Simulation summary

r2SCAN gives Mo migration along the fcc Ir Σ11 (113)[1-10] symmetric tilt GB (remark: this method missed its lab check) an activation energy for migration of the Mo–vacancy pair on Ir sites along [1-10] of 1.33 eV and an activation energy for migration of the Mo–vacancy pair on Ir sites along [33-2] of 2.67 eV.